DFT results

Task: estimate the harmonic transition-state theory on optB88-vdW//rev-vdW-DF2 result for dissociation of surface-bound cyclo[CCHCHCHCH] into cyclo[CCCHCHCH]* and H* on Al3Ti(110) terminated by Al (remark: the same calculation in rev-vdW-DF2 missed its lab check on barriers).
Answer: log₁₀ of the forward rate constant k_f (s⁻¹) at 200 °C 3.9, log₁₀ of the forward rate constant k_f (s⁻¹) at 300 °C 5.5, log₁₀ of the forward rate constant k_f (s⁻¹) at 400 °C 6.6 and log₁₀(k_−1/s⁻¹), reverse step, per site with θ = 1 for each reacting adsorbate, T = 300 °C 4.2

Task: estimate the harmonic transition-state theory on RPBE//rev-vdW-DF2 result for the reaction ZrCl4* + SiH3* → ZrCl3* + SiH3Cl* on Si-terminated ZrSi2(021) (axes c < a < b) (remark: the saddle has no imaginary mode on a rigid slab).
Answer: log10(k_f/s⁻¹) at 200 °C, per site at unit coverages 1.6, log10(k_f/s⁻¹) at 300 °C, per site at unit coverages 3.4, log10(k_f/s⁻¹) at 400 °C, per site at unit coverages 4.6 and log₁₀(k_−1/s⁻¹), reverse step, per site with θ = 1 for each reacting adsorbate, T = 300 °C 6.7

Q: What does harmonic transition-state theory on rev-vdW-DF2 give for the elementary step CH2CHCH(CH2)O* + * → CH2CHCHCH2* + O* on Mo(110) (remark: this method missed its lab check on barriers)?
A: The log₁₀ of the forward rate constant k_f (s⁻¹) at 200 °C is 12.5, the log₁₀ of the forward rate constant k_f (s⁻¹) at 300 °C is 12.6, the log₁₀ of the forward rate constant k_f (s⁻¹) at 400 °C is 12.7 and the log₁₀(k_−1/s⁻¹), reverse step, per site with θ = 1 for each reacting adsorbate, T = 300 °C is -5.0.

Q: What does harmonic transition-state theory on rev-vdW-DF2 give for the reaction Cu(acac)2* → Cu(acac)* + acac* on Al-terminated θ-CuAl2(001) precovered with 2.7 C2H5 per nm² (1.83 nm² cell, acac: acetylacetonate) (remark: this method missed its lab check on clean surfaces' barriers; the surface itself rearranges; a bond is so stretched that an adsorbate may be little more than its pieces; it may split as it lands; the saddle has no imaginary mode on a rigid slab; may be too fast, as any rise to the separated fragments isn't counted)?
A: The log₁₀ of the forward rate constant k_f (s⁻¹) at 200 °C is 8.7, the log₁₀ of the forward rate constant k_f (s⁻¹) at 300 °C is 9.3 and the log₁₀ of the forward rate constant k_f (s⁻¹) at 400 °C is 9.7.

Task: estimate the harmonic transition-state theory on r2SCAN+rVV10//rev-vdW-DF2 result for the elementary step CH3CHC* → CH2CHC* + H* on the Al-terminated (110) surface of γ-TiAl (remark: the same calculation in rev-vdW-DF2 missed its lab check on barriers; the slab's lower magnetic state isn't used).
Answer: log₁₀ of the forward rate constant k_f (s⁻¹) at 200 °C 1.1, log₁₀ of the forward rate constant k_f (s⁻¹) at 300 °C 3.1, log₁₀ of the forward rate constant k_f (s⁻¹) at 400 °C 4.6 and log₁₀(k_−1/s⁻¹), reverse step, per site with θ = 1 for each reacting adsorbate, T = 300 °C 2.0

Task: estimate the harmonic transition-state theory on r2SCAN+rVV10//rev-vdW-DF2 result for hydrogen loss from adsorbed CHNH2 (CHNH2* → CHNH* + H*) on the Mo/Si-terminated (110) slab of tetragonal MoSi2 (remark: the same calculation in rev-vdW-DF2 missed its lab check on barriers).
Answer: log₁₀ of the forward rate constant k_f (s⁻¹) at 200 °C 3.8, log₁₀ of the forward rate constant k_f (s⁻¹) at 300 °C 5.4, log₁₀ of the forward rate constant k_f (s⁻¹) at 400 °C 6.5 and log₁₀(k_−1/s⁻¹), reverse step, per site with θ = 1 for each reacting adsorbate, T = 300 °C -1.6

Q: What does harmonic transition-state theory on rev-vdW-DF2 give for the reaction Ru(acac)* + H* → Ru* + Hacac* on Ru(0001) (Hacac: acetylacetone (enol), acac: acetylacetonate) (remark: this method missed its lab check on barriers)?
A: The log10(k_f/s⁻¹) at 200 °C, per site at unit coverages is -4.3, the log10(k_f/s⁻¹) at 300 °C, per site at unit coverages is -1.2, the log10(k_f/s⁻¹) at 400 °C, per site at unit coverages is 1.0 and the log₁₀(k_−1/s⁻¹), reverse step, per site with θ = 1 for each reacting adsorbate, T = 300 °C is 4.4.

Q: What does harmonic transition-state theory on RPBE//rev-vdW-DF2 give for scission of a ring bond in cyclo[CCHCHCHCH]*, yielding CHCHCHCHC*, on Ir(111)?
A: The log₁₀ of the forward rate constant k_f (s⁻¹) at 200 °C is 3.9, the log₁₀ of the forward rate constant k_f (s⁻¹) at 300 °C is 5.5, the log₁₀ of the forward rate constant k_f (s⁻¹) at 400 °C is 6.7 and the decadic logarithm of the backward rate coefficient in s⁻¹ at 300 °C is -1.0.

Task: estimate the harmonic transition-state theory on RPBE//rev-vdW-DF2 result for the elementary step CH2CHCHCH2O* + * → CH2CHCHCH2* + O* on Rh(211).
Answer: log₁₀ of the forward rate constant k_f (s⁻¹) at 200 °C 5.7, log₁₀ of the forward rate constant k_f (s⁻¹) at 300 °C 7.1, log₁₀ of the forward rate constant k_f (s⁻¹) at 400 °C 8.1 and log₁₀(k_−1/s⁻¹), reverse step, per site with θ = 1 for each reacting adsorbate, T = 300 °C -1.8

Q: What does harmonic transition-state theory on rev-vdW-DF2 give for the reaction CH3CH2C(O)CCHCHCH* + O* → CH3CH2C(O)CCHCHC* + OH* on the Co(0001) surface (remark: this method missed its lab check on barriers)?
A: The log10(k_f/s⁻¹) at 200 °C, per site at unit coverages is 1.5, the log10(k_f/s⁻¹) at 300 °C, per site at unit coverages is 3.5, the log10(k_f/s⁻¹) at 400 °C, per site at unit coverages is 5.0 and the log₁₀(k_−1/s⁻¹), reverse step, per site with θ = 1 for each reacting adsorbate, T = 300 °C is 5.2.

Task: estimate the harmonic transition-state theory on r2SCAN+rVV10//rev-vdW-DF2 result for the reaction CCC* → C2* + C* on Si-terminated NbSi2(10-12) (remark: the same calculation in rev-vdW-DF2 missed its lab check on barriers; the surface itself rearranges; the saddle has no imaginary mode on a rigid slab; the barrier may be too low, as DFT didn't follow the whole path).
Answer: log₁₀ of the forward rate constant k_f (s⁻¹) at 200 °C -9.8, log₁₀ of the forward rate constant k_f (s⁻¹) at 300 °C -5.8 and log₁₀ of the forward rate constant k_f (s⁻¹) at 400 °C -3.0

Task: estimate the harmonic transition-state theory on rev-vdW-DF2 result for the dissociation of adsorbed RuCl(CO) into adsorbed RuCl and CO on the Al-terminated RuAl(100) surface (remark: this method missed its lab check on barriers).
Answer: log₁₀ of the forward rate constant k_f (s⁻¹) at 200 °C -4.2, log₁₀ of the forward rate constant k_f (s⁻¹) at 300 °C -1.3, log₁₀ of the forward rate constant k_f (s⁻¹) at 400 °C 0.8 and log₁₀(k_−1/s⁻¹), reverse step, per site with θ = 1 for each reacting adsorbate, T = 300 °C 8.8

Task: estimate the harmonic transition-state theory on optB88-vdW//rev-vdW-DF2 result for the NH3_ads → NH2_ads + H_ads step on the Ru/Si-terminated surface of CsCl-type RuSi(110) (remark: the same calculation in rev-vdW-DF2 missed its lab check on barriers).
Answer: log₁₀ of the forward rate constant k_f (s⁻¹) at 200 °C -0.2, log₁₀ of the forward rate constant k_f (s⁻¹) at 300 °C 2.0, log₁₀ of the forward rate constant k_f (s⁻¹) at 400 °C 3.5, log₁₀(k_−1/s⁻¹), reverse step, per site with θ = 1 for each reacting adsorbate, T = 300 °C 5.4 and log10 of the fraction of gas-phase collisions with the surface that lead to reaction at 300 °C -5.6

Task: estimate the harmonic transition-state theory on r2SCAN+rVV10//rev-vdW-DF2 result for the reaction Ti(CH3CH(CH3)O)* → Ti* + CH3CH(CH3)O* on Si-terminated C49-TiSi2(021) (axes a < c < b) (remark: the same calculation in rev-vdW-DF2 missed its lab check on barriers; the saddle has no imaginary mode on a rigid slab).
Answer: log₁₀ of the forward rate constant k_f (s⁻¹) at 200 °C -5.6, log₁₀ of the forward rate constant k_f (s⁻¹) at 300 °C -2.6, log₁₀ of the forward rate constant k_f (s⁻¹) at 400 °C -0.5 and log₁₀(k_−1/s⁻¹), reverse step, per site with θ = 1 for each reacting adsorbate, T = 300 °C 1.6

Q: What does harmonic transition-state theory on r2SCAN+rVV10//rev-vdW-DF2 give for the reaction Al(EtCp)I* → AlI* + (EtCp)* on Al/Ni-terminated NiAl(110) (remark: the same calculation in rev-vdW-DF2 missed its lab check on barriers)?
A: The log₁₀ of the forward rate constant k_f (s⁻¹) at 200 °C is 7.1, the log₁₀ of the forward rate constant k_f (s⁻¹) at 300 °C is 8.0, the log₁₀ of the forward rate constant k_f (s⁻¹) at 400 °C is 8.7 and the log₁₀(k_−1/s⁻¹), reverse step, per site with θ = 1 for each reacting adsorbate, T = 300 °C is 9.3.

Q: What does harmonic transition-state theory on RPBE//rev-vdW-DF2 give for *AlH(CH2CHCH2) → *Al(CH2CHCH2) + *H on the Al/Rh-terminated RhAl(110) facet?
A: The log₁₀ of the forward rate constant k_f (s⁻¹) at 200 °C is 12.8, the log₁₀ of the forward rate constant k_f (s⁻¹) at 300 °C is 12.9, the log₁₀ of the forward rate constant k_f (s⁻¹) at 400 °C is 12.9 and the log₁₀(k_−1/s⁻¹), reverse step, per site with θ = 1 for each reacting adsorbate, T = 300 °C is 12.4.

Task: estimate the harmonic transition-state theory on RPBE//rev-vdW-DF2 result for the breakup of adsorbed BOC(CF3)(CHC(CF3)(O)) into surface-bound hfac and one B adatom on the copper (111) surface (hfac: hexafluoroacetylacetonate).
Answer: log₁₀ of the forward rate constant k_f (s⁻¹) at 200 °C -9.6, log₁₀ of the forward rate constant k_f (s⁻¹) at 300 °C -5.7, log₁₀ of the forward rate constant k_f (s⁻¹) at 400 °C -3.0 and log₁₀(k_−1/s⁻¹), reverse step, per site with θ = 1 for each reacting adsorbate, T = 300 °C 11.3

Q: What does harmonic transition-state theory on RPBE//rev-vdW-DF2 give for MoO2(NH)Cl2* + H* → MoO2(NH)Cl* + HCl* on the Mo/N-terminated β-Mo2N(001) surface (remark: only an estimate, as no saddle converged)?
A: The log10(k_f/s⁻¹) at 200 °C, per site at unit coverages is -6.8, the log10(k_f/s⁻¹) at 300 °C, per site at unit coverages is -3.2 and the log10(k_f/s⁻¹) at 400 °C, per site at unit coverages is -0.7.

Q: What does harmonic transition-state theory on r2SCAN+rVV10//rev-vdW-DF2 give for the reaction SiCl2* → SiCl* + Cl* on Si-terminated PtSi(011) (axes b < a < c) (remark: the same calculation in rev-vdW-DF2 missed its lab check on barriers)?
A: The log₁₀ of the forward rate constant k_f (s⁻¹) at 200 °C is 9.1, the log₁₀ of the forward rate constant k_f (s⁻¹) at 300 °C is 9.8, the log₁₀ of the forward rate constant k_f (s⁻¹) at 400 °C is 10.2, the log₁₀(k_−1/s⁻¹), reverse step, per site with θ = 1 for each reacting adsorbate, T = 300 °C is 4.4 and the log10 of the fraction of gas-phase collisions with the surface that lead to reaction at 300 °C is 0.0.

Task: estimate the harmonic transition-state theory on r2SCAN+rVV10//rev-vdW-DF2 result for *CH3CHCH → *CH2CHCH + *H on the Al/Ir-terminated IrAl(110) facet (remark: the same calculation in rev-vdW-DF2 missed its lab check on barriers).
Answer: log₁₀ of the forward rate constant k_f (s⁻¹) at 200 °C 3.7, log₁₀ of the forward rate constant k_f (s⁻¹) at 300 °C 5.3, log₁₀ of the forward rate constant k_f (s⁻¹) at 400 °C 6.5 and log₁₀(k_−1/s⁻¹), reverse step, per site with θ = 1 for each reacting adsorbate, T = 300 °C 4.4

Q: What does harmonic transition-state theory on rev-vdW-DF2 give for Al(C2H5)3* → Al(C2H5)2* + C2H5* on the Al/Sc-terminated Al3Sc(111) surface with 16.4 preadsorbed Al atoms/nm² (1.16 nm² of surface per periodic cell) (remark: this method missed its lab check on clean surfaces' barriers; the surface itself rearranges; an adsorbed state may be short-lived; may be too fast, as any rise to the separated fragments isn't counted)?
A: The log₁₀ of the forward rate constant k_f (s⁻¹) at 200 °C is 10.0, the log₁₀ of the forward rate constant k_f (s⁻¹) at 300 °C is 10.5 and the log₁₀ of the forward rate constant k_f (s⁻¹) at 400 °C is 10.9.

Q: What does harmonic transition-state theory on r2SCAN+rVV10//rev-vdW-DF2 give for the reaction Ti(CH3CH(CH3)O)3(NH2)* → Ti(CH3CH(CH3)O)2(NH2)* + CH3CH(CH3)O* on N/Ti-terminated TiN(100) (remark: the same calculation in rev-vdW-DF2 missed its lab check on barriers)?
A: The log₁₀ of the forward rate constant k_f (s⁻¹) at 200 °C is -5.6, the log₁₀ of the forward rate constant k_f (s⁻¹) at 300 °C is -2.3, the log₁₀ of the forward rate constant k_f (s⁻¹) at 400 °C is 0.0 and the log₁₀(k_−1/s⁻¹), reverse step, per site with θ = 1 for each reacting adsorbate, T = 300 °C is 8.1.

Q: What does harmonic transition-state theory on RPBE//rev-vdW-DF2 give for the reaction CH3CHCH* → CH3CCH* + H* on Si-terminated NiSi2(111)?
A: The log₁₀ of the forward rate constant k_f (s⁻¹) at 200 °C is -4.1, the log₁₀ of the forward rate constant k_f (s⁻¹) at 300 °C is -1.3, the log₁₀ of the forward rate constant k_f (s⁻¹) at 400 °C is 0.6 and the log₁₀(k_−1/s⁻¹), reverse step, per site with θ = 1 for each reacting adsorbate, T = 300 °C is 5.8.

Task: estimate the harmonic transition-state theory on rev-vdW-DF2 result for CH3CH2CHC(ads) → CH3CHCHC(ads) + H(ads) on TiSi(210) (Si termination, b < c < a setting) (remark: this method missed its lab check on barriers).
Answer: log₁₀ of the forward rate constant k_f (s⁻¹) at 200 °C 9.6, log₁₀ of the forward rate constant k_f (s⁻¹) at 300 °C 10.1, log₁₀ of the forward rate constant k_f (s⁻¹) at 400 °C 10.5 and log₁₀(k_−1/s⁻¹), reverse step, per site with θ = 1 for each reacting adsorbate, T = 300 °C 9.3